At the r2SCAN meta-GGA level, a neutral V_In center in LaPdIn5 (P4/mmm) shows a total magnetic moment difference (cell with one vacancy minus perfect cell) of 0.00 μB.
At the r2SCAN meta-GGA level, TiV2N (C222_1) shows a mean atomic volume of 12.1 Å³/atom.
At the r2SCAN meta-GGA level, TlSe-type In0.5Ga0.5Te (I4/mcm) shows a mean atomic volume of 30.9 Å³/atom.
According to r2SCAN+rVV10, Sn4P2S (R-3m) has an E_f of -0.14 eV atom⁻¹.
According to G₀W₀@r2SCAN (with r2SCAN's spin-orbit coupling added), AgMg2AlSe4 (I-42m) has a calculated spin-orbit-corrected G0W0 minimum direct gap of 3.46 eV and a smallest vertical gap minus band gap by single-shot GW including spin-orbit effects of 0.04 eV.
At the HSE06+D3 level, chalcopyrite CdSnAs2 (I-42d) shows a calculated E_g^dir of 0.43 eV, a calculated band gap with SOC of 0.34 eV, a ρ_calc of 5.83 g/cm³ and an energy relative to competing phases of -29 meV/atom. In the lab, CdSnAs2 (I-42d) shows a band gap of 0.26 eV (chalcopyrite, 298 K), a band gap of 0.26 eV (chalcopyrite, 0 K) and a density of 5.71 g/cm³ (chalcopyrite, 298 K).
According to r2SCAN+rVV10, a neutral V_O center in wolframite InTaO4 has a total magnetic moment difference (cell with one vacancy minus perfect cell) of 0.00 μB.
At the r2SCAN+U level, Cr8O21 (P-1) shows a mean atomic volume of 14.0 Å³/atom.